DFT results

L12 MnPd₃ (space group Pm-3m) | r2SCAN | net magnetic moment 1.23 μB per atom